compound	symmetry	theory	E_form [eV per atom]
Hf3ZrSi4Se4	I4mm	GGA-PBEsol	-1.11
In2Ga4P2Sb3As	P1	PET-OMAD-S (machine-learned potential)	-0.19